According to rVV10, PbCaBa (space group P4/nmm) has a V/N of 40.2 Å³/atom.
At the PET-OMat-S (machine-learned potential) level, Mn₂LaGeSi (space group I4mm) shows a V/N of 17.6 Å³/atom.
According to EAM (force field), ordered TaW₄.₅Mo₀.₅ (space group P3̄m1) ((112̄0) plane strained biaxially by -0.8%) has a V/N of 16.0 Å³/atom.
According to HISS, GaNiAuPt (space group P4/nmm) has a V/N of 14.1 Å³/atom.